Computed values

We ran DFT (PBEsol) on chlorine replacing tellurium (site 4 of 5) in Zn$_{2}$Hg$_{3}$Te$_{5}$ (#8) (1 in 15) (remark: doubtful) and found that its substitution energy is 0.26 eV.
When A15 Mo3Al (Pm-3n) is calculated with DFT (PBEsol), the density of states within about 0.4 eV of the Fermi level is 0.431 states/eV per atom.
We ran r2SCAN meta-GGA on rhodium replacing germanium in ilmenite-type zinc metagermanate (1 in 8) (remark: doubtful: the run may have ended in a false, metastable or unconverged electronic or spin state) and found that its largest spin moment on one atom is 0.508 μB.
We ran HSE06 hybrid DFT on Fe$_{4}$HfGe$_{6}$ (#121) and found that its calculated smallest direct gap is 0.892 eV and its hole mass (harmonic mean over directions) is 1.046 m_e.
We ran DFT (PBEsol) on Sc2ZrIn (I4/mmm) and found that its volume is 21.8 Å³ per atom.
We ran r2SCAN meta-GGA on As substituting for O in Ba2LaRuO6 (R-3) (1 in 18) (remark: not the ground state) and found that its calculated gap between filled and empty levels is 0.000 eV.
When a neutral nitrogen-site vacancy (next to 1 Al and 3 Ga) in Al$_{3}$GaN$_{3}$As (#156) (32-atom cell) is calculated with r2SCAN+SOC, the density of states within about 0.4 eV of the Fermi level is 0.122 states/eV per atom.
When ZrHf$_{3}$C$_{4}$ (#123) is calculated with BEEF-vdW, the density of states within about 0.4 eV of the Fermi level is 0.144 states/eV per atom.
We ran vdW-DF-C09 on a nanosheet of Mo$_{4}$NbSSe$_{9}$ (remark: doubtful) and found that its work function is 5.57 eV.
We ran r2SCAN meta-GGA on Al substituting for Fe in FeAuZn (P4/nmm) (1 in 8) and found that its density of states within about 0.4 eV of the Fermi level is 0.401 states/eV per atom, its spin polarisation near the Fermi level is -29.61 %, its net spin moment of the cell is 18.12 μB and its largest spin moment on one atom is 2.792 μB.
When a (001)-oriented slab of InAu$_{3}$ (about 10 Å thick, with Sb for the outermost In) is calculated with HSE06 hybrid DFT (remark: doubtful), the density of states within about 0.2 eV of the Fermi level is 0.264 states/eV per atom.
We ran DFT (PBEsol) on Pb substituting for Si (site 2 of 9) in GeSi9C2 (Pmm2) (1 in 36) and found that its density of states within about 0.4 eV of the Fermi level is 0.084 states/eV per atom.
We ran r2SCAN meta-GGA on SnZn$_{2}$GeN$_{4}$ (#31) and found that its volume is 12.4 Å³ per atom.
We ran MACE-MPA-0 (machine-learned potential) on Ag$_{2}$Ca$_{3}$Ge$_{4}$(010) surface (#12) (6.5 Å film) and found that its surface energy is 0.77 J/m².
We ran r2SCAN meta-GGA on ZrHf$_{2}$C$_{3}$(110) surface (#139) (6.9 Å film) and found that its calculated band gap is 0.00 eV.
When Nb$_{2}$YO$_{6}$(010) surface (#12) (5.7 Å film) is calculated with r2SCAN+D3(BJ), the surface energy is 1.18 J/m².